Task: estimate the r2SCAN result for In at the Σ17 (530)[001] symmetric tilt boundary in bcc Mo (solute swapped for a Mo atom 2.6 Å from the plane of the boundary, one per 0.87 nm² of boundary area) (remark: this method missed its lab check).
Answer: energy change on moving the solute from a substitutional site in bulk Mo to the segregation site 0.09 eV